Computed values

1. Mo4PtTa5 [P4/mmm, tetragonal], (110) surface, 9.1 Å film: HSE06 (remark: doubtful) electronic DOS in a window of about ±0.2 eV centered on the Fermi energy 0.499 states/eV per atom
2. Mg3TiNi4 [P4/mmm], (110) surface, 10.5 Å film: HISS electronic DOS in a window of about ±0.2 eV centered on the Fermi energy 0.412 states/eV per atom
3. Mg4YCu2 [R-3m]: LDA electronic DOS in a window of about ±0.2 eV centered on the Fermi energy 0.340 states/eV per atom
4. SSb2W [C2/m, monoclinic], (010) surface, 6.4 Å film: PBEsol electronic DOS in a window of about ±0.2 eV centered on the Fermi energy 0.479 states/eV per atom
5. Mo8Ti [C2/m, monoclinic], (100) surface, 12.0 Å film: PBEsol electronic DOS in a window of about ±0.2 eV centered on the Fermi energy 0.643 states/eV per atom
6. CuIrRu, (101)-oriented film, about 10 Å thick, with Ag for the outermost Cu: vdW-DF-C09 electronic DOS in a window of about ±0.2 eV centered on the Fermi energy 0.968 states/eV per atom
7. Ag2F6GaPd [P-1, triclinic], (110) surface, 6.5 Å film: HSE06 electronic DOS in a window of about ±0.2 eV centered on the Fermi energy 0.254 states/eV per atom
8. BiGaSn2 [I-42d, tetragonal], (110) surface, 4.5 Å film: r2SCAN electronic DOS in a window of about ±0.2 eV centered on the Fermi energy 0.359 states/eV per atom
9. Mo4W5 [I4/mmm, tetragonal], (100) surface, 14.1 Å film: PBEsol electronic DOS in a window of about ±0.2 eV centered on the Fermi energy 0.820 states/eV per atom
10. PdAgSn2, (11-20) film, about 10 Å thick, with Bi for the outermost Sn: BEEF-vdW electronic DOS in a window of about ±0.2 eV centered on the Fermi energy 0.424 states/eV per atom
11. BiCa2Pd2 [C2/c, monoclinic], (100) surface, 14.6 Å film: r2SCAN+SOC electronic DOS in a window of about ±0.2 eV centered on the Fermi energy 0.283 states/eV per atom
12. GaHf6Sb2 [P-62m, hexagonal], (10-10) surface, 19.4 Å film: r2SCAN electronic DOS in a window of about ±0.2 eV centered on the Fermi energy 0.663 states/eV per atom